Simulation summary

HSE06+D3(BJ) gives SnZrHfS$_{6}$ (R3, rhombohedral) (under 1 GPa pressure) a calculated E$_{g}$ of 1.03 eV.